DFT results

r2SCAN+rVV10 gives a single Cu adatom on Cu(100) with Si in a quarter of its top layer (remark: not checked against measurements; the added element's arrangement is assumed) a lowest hopping diffusion barrier of 0.844 eV and a surface exchange barrier of 0.306 eV.